Within DFT (PBE), ordered Sc0.75Al0.25N (Pm-3m) (remark: doubtful: it includes the strain energy of another functional's geometry) is found to have an alloy formation enthalpy from the Fm-3m parent compounds ScN and AlN of 114.4 meV atom⁻¹.